Calculated properties

* chlorine adatom on a clean titanium (0001) surface, surface coverage 0.84 /nm²: r2SCAN+rVV10 (remark: the slab's magnetism is unchecked; the slab's magnetism is probably much exaggerated) work function change upon adsorption -0.01 eV, absolute net spin population of the adsorbate from Hirshfeld analysis 0.15 μ_B